With DFT-r2SCAN, we obtain for the (0 1 0) surface of Hf3AlN [Cmcm] a surface energy of 2.24 J/m².
With DFT-r2SCAN, we obtain for the (1 0 -1) surface of Ti3BN [P21/m] a surface energy of 2.64 J/m².
With DFT-r2SCAN, we obtain for the (1 0 0) surface of Hf2TiSi2 [P4/mbm] a surface energy of 2.24 J/m².
With DFT-r2SCAN, we obtain for the (0 0 1) surface of CdSc5N5 [P4/mmm] a surface energy of 0.43 J/m².
With DFT-r2SCAN, we obtain for the (0 0 1) surface of ordered Hf0.75Zr0.25O2 [I-42m] a surface energy of 1.40 J/m².
Calculations on the (1 1 2) surface of dicobalt boride (Co2B) [I4/mcm] with DFT-r2SCAN yield a surface energy of 2.77 J/m².
With r2SCAN+rVV10, we obtain for the (3 1 1) surface of BiRh3Te2 [Cmcm] a surface energy of 0.83 J/m².
With DFT-r2SCAN, we obtain for the (0 0 1) surface of Sc2Hf3Pt3Cu2Sn5 [C2] (remark: may be polar) a surface energy of 1.80 J/m².